Simulation summary

Crystal, Symmetry, System, Functional, Remark, Calculated lowest direct band-gap energy E_dir [eV]
ordered In0.125Ga0.875Sb, R3m, -, r²SCAN, doubtful: the gap is so narrow that the bands may be crossed or inverted, 0.111
ordered LiBa0.5Ca0.5P, P-3m1, -, r²SCAN, -, 1.368
BeZn3Te4, I-42m, -, PBEsol, -, 1.773
ordered Rb0.5Cs0.5ISe3, Pm, -, LAK, -, 0.458
Sc2Te3, R-3c, -, TPSSh, -, 1.020
ordered In0.625Al0.375P0.625As0.375, P3m1, -, HSE06, -, 1.462
Li2Ta2SeS3, P3m1, +0.75% uniaxial strain along [1-100], AM05, -, 1.317
PdPbF6, R-3, under biaxial strain of -2% in the (0001) plane, evGW0@r²SCAN, -, 5.349
MgPtO3, Cmcm, -, LDA, -, 1.962
ZnIn2SnN4, I-4, +2.25% [100]/[001] shear strain, r²SCAN, doubtful: the gap is so narrow that the bands may be crossed or inverted, 0.037
NaLiCdO2, C2/m, under biaxial strain of +0.75% in the (001) plane, GW (G0W0 from r²SCAN), -, 2.621
Cd3ZnSe3Te, Cm, at 1.5 GPa, r²SCAN0, -, 2.329